AgInSe2 in P3m1
functional: LDA
remark: doubtful: it includes the strain energy of another functional's geometry
formation energy: -0.26 eV/atom
experimental value: AgInSe2 (I-42d): formation enthalpy -241.8 kJ/mol

La3Au2Si4 in C2/m
functional: HSE06
remark: doubtful: it includes the strain energy of another functional's geometry
formation energy: -0.92 eV/atom

InAlPt₄Hf₄Sb₂ in I-4
functional: PBEsol
formation energy: -0.97 eV/atom

ordered In₂Se₀.₅S₀.₅ in C2/m
functional: r2SCAN
formation energy: -0.40 eV/atom

W₃La₂O₁₂ in C2/c
functional: HSE06
formation energy: -2.69 eV/atom
experimental value: formation enthalpy -4540 kJ/mol, or -2.768 eV/atom

NiCoBaP₂ in I-4m2
functional: MACE-MPA-0 (machine-learned potential)
formation energy: -0.80 eV/atom

Li2CdSiS4 in I-4
functional: PET-OMAD-S+D3(BJ) (machine-learned potential)
formation energy: -1.08 eV/atom

Ba3Zn2P4 in C2/m
functional: r2SCAN-L
remark: doubtful: it includes the strain energy of another functional's geometry
formation energy: -0.98 eV/atom

MoIr3 in P63/mmc
functional: r2SCAN
formation energy: -0.35 eV/atom

Al₃PtFe₂ in P4/mmm
functional: SOGGA
remark: doubtful: it includes the strain energy of another functional's geometry
formation energy: -0.59 eV/atom

Ni₅Fe₄Mn in P4/m
functional: PET-OMat-S (machine-learned potential)
formation energy: -0.05 eV/atom

PtTi₆Ge₂ in P-62m
functional: GAM
remark: doubtful: it includes the strain energy of another functional's geometry
formation energy: -0.48 eV/atom